Calculated properties

| crystal | symmetry | system | functional | remark | result |
|---|---|---|---|---|---|
| GaAl3As3Sb | P3m1, #156 | (11-20) face, 10.2 Å slab | MS-PBEl | - | electron affinity χ 3.80 eV |
| SrCaAu2Ga2 | P-3m1, #164 | (11-20) face, 4.6 Å slab | hybrid DFT (HSE06) | doubtful | D(E) averaged from about 0.2 eV below to about 0.2 eV above EF 0.537 states/eV per atom |
| YW4O12 | I4/mmm | neutral H interstitial, 34-atom cell | r²SCAN+SOC | doubtful: a missing or small moment may come from starting with too little spin, or none | D(E) averaged from about 0.4 eV below to about 0.4 eV above EF 0.261 states/eV per atom |
| GeP | R-3m, #166 | two-dimensional structure, number of layers: 2 | optB86b-vdW | - | E_vac − E_VBM 5.35 eV |
| W2Co | I4/mcm | (101) surface, 5.5 Å film | DFT (r2SCAN) | - | surface energy per unit area 3.63 J/m² |
| TiPdZnAl | F-43m, #216 | (110) face, 4.4 Å slab | DFT (PBEsol) | - | surface energy per unit area 1.62 J/m² |
| Cs2CdNiF6 | Fm-3m, #225 | - | hybrid DFT (HSE06) | not the ground state | theoretical max. energy gap near EF 5.553 eV; theoretical HOMO-LUMO gap 5.553 eV; largest single-site spin moment (m_max) 1.808 Bohr magnetons |
| CsRbF4 | Cmmm | - | BEEF-vdW | - | D(E) averaged from about 0.4 eV below to about 0.4 eV above EF 0.726 states/eV per atom |